First-principles data

Task: estimate the rVV10 result for GaBAs₂ (space group No. 187).
Answer: density of states within about 0.2 eV of the Fermi energy 0.114 states/eV per atom

Task: estimate the PBEsol result for HfTaTi₂Si₄ (space group No. 47).
Answer: density of states within about 0.2 eV of the Fermi energy 0.561 states/eV per atom

Q: What does WC give for ordered Sn₀.₅Si₂Ge₁.₅C (space group No. 8) (+2% uniaxial strain along [001], other dimensions held)?
A: The density of states within about 0.2 eV of the Fermi energy is 0.128 states/eV per atom.

Task: estimate the PBEsol result for NiFe (space group No. 187).
Answer: density of states within about 0.2 eV of the Fermi energy 0.922 states/eV per atom, ⟨v_F⟩ 3.205 10⁵ m/s, DOS spin polarization near E_F -40.79 % and maximum local spin moment 2.366 μB
In experiments on Fe0.5Ni0.5 (alloy, Fm-3m), the ordered moment is 2.54 μB (single crystal, for Fe, 300 K, disordered, neutron scattering).

Task: estimate the PBE result for In (space group I4/mmm).
Answer: density of states within about 0.2 eV of the Fermi energy 0.460 states/eV per atom and ⟨v_F⟩ 14.37 10⁵ m/s

Q: What does optB88-vdW give for Hf₂ZrSe₄Te₂ (space group No. 156) (-1% biaxial strain in the (0001) plane)?
A: The density of states within about 0.2 eV of the Fermi energy is 0.195 states/eV per atom.

Task: estimate the rev-vdW-DF2 result for NbWS₂Se₂ (space group No. 8).
Answer: density of states within about 0.2 eV of the Fermi energy 0.516 states/eV per atom

Task: estimate the rev-vdW-DF2 result for SnWS₂Te₂ (space group No. 156).
Answer: density of states within about 0.2 eV of the Fermi energy 0.566 states/eV per atom